Within HSE06 on r2SCAN geometries, an O atom (bonded to 3 In and 1 Zn; 3.08 Å from the defect) at interstitial H (charge -1; as H on metal; nearest metals In at 1.8 Å, In at 2.0 Å, Ga at 3.0 Å, Ga at 3.0 Å and In at 3.1 Å) in glassy InGaZnO$_{4}$ (remark: such values missed their lab check; a learned potential made the glass; usually not the lowest form at this charge; includes a lasting rearrangement of the glass) is found to have an electric quadrupole coupling constant C_Q of the O-17 nucleus of -1.86 MHz.